bare Ru(0001), reaction SiMe3(NHSiMe3) → SiMe3* + NHSiMe3* (SiMe3(NHSiMe3) = hexamethyldisilazane), 1.01 nm² cell by r2SCAN+rVV10 (remark: not checked against measurements) -> ΔE_rxn (separated reactants → adsorbed products) -2.01 eV
hydroxylated monoclinic HfO2(-111), with 2.3 terminal OH and 2.3 bridging OH per nm², reaction O-H* + O-Hf(NMe2)3* → (O)2Hf(NMe2)2* + HNMe2 (later ligand exchange; following O-H* + Hf(NMe2)4 → O-Hf(NMe2)3* + HNMe2; the grafted Hf is bonded to two O of the surface), 1.31 nm² cell by RPBE//r2SCAN+rVV10 (remark: not checked against measurements) -> reaction energy ΔE_r to the isolated products 0.63 eV, energy of reaction to the separated products, best of the sites examined -0.27 eV, surface reaction energy excluding product desorption 0.28 eV, energy required to desorb the gaseous product 0.35 eV
Si₂H₆* → SiH₃SiH₂* + H* on Mo(110) precovered with 2.9 (CH₃)₃CN/nm², in-plane cell area 1.75 nm² by optB88-vdW//rev-vdW-DF2 (remark: not checked against measurements; it may split as it lands; an adsorbed state may be short-lived) -> reaction energy with each species adsorbed separately -2.44 eV
OH-terminated SiO₂(101) (α-cristobalite, single silanols, 4.9 OH nm⁻²), etch step (*O)3Sn(OH) + HF(g) + H2O(g) → (*O)3SnF + H2O(g) + H2O(g) (HF replacing OH, with H2O as the proton's relay; Sn in place of the reacting Si atom), simulation cell of 1.63 nm² by HSE06-D3(BJ)//r2SCAN+rVV10 (remark: not checked against measurements) -> ΔE (separated reactants → separated products) -0.09 eV, final-state energy relative to the separated reactants (products still adsorbed) -1.40 eV, desorption energy E_des of both gas-phase products 1.31 eV